Calculated properties

amorphous InGaZnO4 with a low mass density of 4.75 g cm⁻³, Ga atom (neighbours O at 1.81, 1.82 and 1.92 Å; H at 1.65 Å; nearest metal In at 3.14 Å; 1.65 Å from the defect) at an O vacancy holding one H (charge +1; as H on metal; the missing O was bonded to 2 In and 1 Ga; nearest metals Ga at 1.7 Å, In at 2.0 Å, In at 2.4 Å, Ga at 3.3 Å and Zn at 3.8 Å) by r²SCAN ΔSCF (remark: not checked against measurements; a learned potential made the glass; without the cell's charged background, about 0.2 eV higher per unit of positive charge) => ΔBE(Ga 2p) relative to the Ga mean in the defect-free film 0.44 eV
non-crystalline In–Ga–Zn oxide with [In]:[Ga]:[Zn] = 1:3:2, Ga atom (neighbours O at 1.79, 1.81, 1.88 and 1.98 Å; nearest metal Ga at 2.90 Å; 2.81 Å from the defect) at interstitial H (charge +1; as a hydroxyl; nearest metals Zn at 2.4 Å, Zn at 2.5 Å, In at 2.6 Å, Ga at 2.6 Å and In at 2.7 Å) by r²SCAN ΔSCF (remark: not checked against measurements; a learned potential made the glass; without the cell's charged background, about 0.2 eV higher per unit of positive charge) => ΔBE(Ga 2p) relative to the Ga mean in the defect-free film 0.26 eV
beta-Ga2O3 (C2/m), F on O's site next to N on O's site, charge 0, on the O site with 3 Ga at 1.84 to 1.94 Å and the O site with 4 Ga at 1.87 to 2.07 Å, atom: Ga with 5 O at 1.96 to 2.14 Å and 1 N at 1.97 Å, 2.0 Å from the defect by PBEsol ΔSCF on r²SCAN geometries (remark: such values missed their lab check, which had only other elements) => Ga 2p XPS chemical shift vs. the equivalent site in the defect-free crystal -0.36 eV, Ga 2p binding energy minus its site-averaged value in the defect-free lattice -0.43 eV
In-Ga-O in the amorphous phase (In:Ga at. ratio 1:1), Ga atom (neighbours O at 1.86, 1.86, 1.90, 1.91 and 2.13 Å; nearest metal In at 2.99 Å; 3.01 Å from the defect) at an O vacancy (charge +2; the missing O was bonded to 1 In and 2 Ga; nearest metals Ga at 1.7 Å, Ga at 1.8 Å, In at 2.1 Å, Ga at 3.0 Å and Ga at 3.2 Å) by HSE06 ΔSCF on r²SCAN geometries (remark: not checked against measurements; a learned potential made the glass; without the cell's charged background, about 0.2 eV higher per unit of positive charge) => ΔBE(Ga 2p) relative to the Ga mean in the defect-free film -0.71 eV
α-gallium(III) nitride, complex formed by substitutional B on the Ga site and a Ga self-interstitial, charge +1, atom: Ga with 1 B at 1.93 Å and 3 N at 1.93 Å, 1.9 Å from the defect by HSE06 ΔSCF on r²SCAN geometries (remark: such values missed their lab check, which had only other elements) => ΔBE(Ga 2p) vs. defect-free bulk 0.39 eV